{"formula": "SrPtZn2Sn", "sg": "Imm2", "xc": "r²SCAN", "density of states at the Fermi energy [per eV per atom]": 0.48}